PBEsol gives barium-doped TiO2 anatase with interstitial hydrogen (1 Ba in place of Ti and 2 H_int in 8 formula units) (lowest arrangement found, stress-free, space group P1, the ideal anatase cell's axes a ≤ b) (remark: not checked against measurements; its symmetry isn't settled) a unit cell parameter a of 3.799 Å, a b-axis length of 3.808 Å, a c of 10.685 Å, a volume per f.u. of 38.63 Å³ and a maximum deviation of the cell angles from 90° of 1.6 deg.